Crystal & Symmetry & Case & Method & Remark & Result \\
\hline
c-boron nitride & - & vacancy on the nitrogen sublattice, charge 0, spin 1/2, about D2d symmetry, nucleus: B with 3 N at 1.53 to 1.60 Å, with the most spin, mean of 4 alike & HSE06 & the sign means little, as η is near 1 & ¹¹B quadrupolar coupling constant C$_Q$ 0.80 MHz; EFG asymmetry parameter η 0.96 \\
Si2N2O & Cmc21 & B on Si's site next to a vacancy of N, charge -1, spin 1/2, about C1 symmetry, nucleus: B with 1 O at 1.42 Å and 2 N at 1.50 to 1.54 Å, part of the defect and with the most spin & HSE06 & this charge is never the stable one & ¹¹B quadrupolar coupling constant C$_Q$ 1.88 MHz; EFG asymmetry parameter η 0.33; spin-up minus spin-down electron count in the atom's Voronoi cell 0.280 electrons; site-projected net spin of s character (PAW sphere) 0.019 electrons; p-projected spin magnetization within the atom's PAW sphere 0.106 electrons \\
4H-SiC & P63mc & B on C's site next to B on Si's site, 4H polytype, charge -1, spin 1/2, on the hexagonal site of Si and the quasi-cubic site of C, about Cs symmetry, nucleus: B with 3 C at 1.69 to 1.70 Å, part of the defect, 2.05 Å from the atom with the most spin & r2SCAN on HSE06 geometries & - & ¹¹B quadrupolar coupling constant C$_Q$ 1.78 MHz; spin-up minus spin-down electron count in the atom's Voronoi cell 0.207 electrons \\
β-silicon nitride & - & phosphorus-on-silicon substitution adjacent to a boron-on-silicon substitution, charge -1, spin 1/2, about C1 symmetry, nucleus: B with 4 N at 1.59 to 1.61 Å, part of the defect, 3.04 Å from the atom with the most spin & r2SCAN on HSE06 geometries & this charge is never the stable one & ¹¹B quadrupolar coupling constant C$_Q$ -0.24 MHz; spin-up minus spin-down electron count in the atom's Voronoi cell 0.060 electrons \\
low quartz (silica) & - & hydrogen interstitial adjacent to a boron-on-silicon substitution, charge +1, spin 1/2, about C1 symmetry, nucleus: B with 4 O at 1.37 to 1.60 Å, part of the defect, 1.48 Å from the atom with the most spin & r2SCAN on HSE06 geometries & HSE06, which gave the structure, may spread the hole too far & ¹¹B quadrupolar coupling constant C$_Q$ -1.61 MHz; spin-up minus spin-down electron count in the atom's Voronoi cell -0.017 electrons \\
diamond cubic Si & Fd-3m & B on Si's site next to Zn on Si's site, charge 0, spin 1/2, about Cs symmetry, nucleus: B with 3 Si at 2.04 Å, part of the defect, 4.29 Å from the atom with the most spin & r2SCAN on HSE06 geometries & the ground state is unsure; probably depends on the cell's size & ¹¹B quadrupolar coupling constant C$_Q$ 3.55 MHz; spin-up minus spin-down electron count in the atom's Voronoi cell 0.011 electrons \\
diamond-cubic Ge & Fd-3m & B on Ge's site next to a vacancy of Ge, at the measured lattice, charge 0, spin 1/2, about Cs symmetry, nucleus: B with 3 Ge at 2.08 Å, part of the defect, 4.39 Å from the atom with the most spin & r2SCAN on HSE06 geometries & sensitive to the k-mesh & ¹¹B quadrupolar coupling constant C$_Q$ 3.23 MHz; spin-up minus spin-down electron count in the atom's Voronoi cell 0.005 electrons \\
zinc-blende Si$_{0.5}$Ge$_{0.5}$ & No. 216 & vacancy on the silicon sublattice adjacent to a boron-on-silicon substitution, an ordered alloy, charge 0, spin 1/2, about Cs symmetry, nucleus: B with 4 Ge at 2.07 to 2.18 Å, part of the defect, 6.01 Å from the atom with the most spin & r2SCAN on HSE06 geometries & - & ¹¹B quadrupolar coupling constant C$_Q$ 0.53 MHz; spin-up minus spin-down electron count in the atom's Voronoi cell 0.006 electrons \\